Calculated properties

crystal	space group	functional	result
Sn₂Ge₅Se₃Te₄	Cm	r2SCAN	shortest distance from Ge to its first shell of neighbours 2.591 Å; longest distance from Ge to its first shell of neighbours 3.559 Å
Li2PbGeS3Se	Cm	SCAN	calculated band gap 2.25 eV